First-principles data

We ran HSE06 on SrGeP2 in I-42d and found that its calculated widest DOS gap near the Fermi level E_F is 1.354 eV and its calculated electronic gap between occupied and empty levels is 1.354 eV.
As measured, undoped Si (cubic, Fd-3m) has a band gap of 1.12 eV (298 K). We ran HSE06 on a substitutional phosphorus impurity (site 6 of 9) in Si in P21/m, monoclinic (1/36 substitution) and found that its calculated widest DOS gap near the Fermi level E_F is 0.954 eV and its calculated electronic gap between occupied and empty levels is 0.000 eV.
We ran HSEsol on neutral antisite sulfur on the selenium sublattice (site 1 of 2) in Pb7S4Se3 in C2/m, monoclinic (periodic cell with 42 atoms) and found that its calculated widest DOS gap near the Fermi level E_F is 0.716 eV and its calculated electronic gap between occupied and empty levels is 0.716 eV.
Experiment gives undoped CuGaS2 (chalcopyrite, I-42d) a band gap of 2.38 eV (298 K). We ran r2SCAN+rVV10 on sulfur-site bismuth in chalcopyrite CuGaS2 (1/16 substitution) and found that its calculated widest DOS gap near the Fermi level E_F is 0.304 eV and its calculated electronic gap between occupied and empty levels is 0.184 eV.